With HSE06, we obtain for the Li-F pair (Li_Ga–Fᵢ) in gallium(III) nitride (charge -2, spin 1/2, about Cs symmetry, nucleus: Li with 1 F at 1.76 Å and 3 N at 2.01 to 2.06 Å, part of the defect, 2.87 Å from the atom with the most spin) an isotropic ⁷Li hyperfine coupling a of -0.99 MHz, an axial ⁷Li hyperfine coupling b (A∥ = a + 2b) of 1.32 MHz, a quadrupole coupling eQVzz/h of ⁷Li of -0.30 MHz, a field-gradient asymmetry η of 0.11 and a net spin on the atom (in its Voronoi cell) of 0.001 electrons.
With r²SCAN on HSE06 geometries, we obtain for the Cl-Li pair (ClO–LiGa) in monoclinic gallia (charge +1, spin 1, on the Ga site with 4 O at a mean 1.84 Å and the O site with 3 Ga at a mean 1.91 Å, about Cs symmetry, nucleus: Li with 3 O at 1.78 to 1.84 Å and 1 Cl at 2.24 Å, part of the defect, 1.84 Å from the atom with the most spin) an isotropic ⁷Li hyperfine coupling a of -4.61 MHz, an axial ⁷Li hyperfine coupling b (A∥ = a + 2b) of 1.77 MHz, a quadrupole coupling eQVzz/h of ⁷Li of -0.30 MHz and a net spin on the atom (in its Voronoi cell) of -0.011 electrons.